DFT (r2SCAN) predicts that the (10-10) surface plane of ordered Sn0.5Ge0.5 (P63/mmc, No. 194) (10.7 Å thin film) (remark: doubtful) has a density of electronic states g(E) within roughly 0.2 eV on either side of the Fermi level of 0.549 states/eV per atom.
r2SCAN+D3(BJ) predicts that ordered GaTe0.25S0.25Se0.5 (P3m1, No. 156) has a K0 of 31 GPa.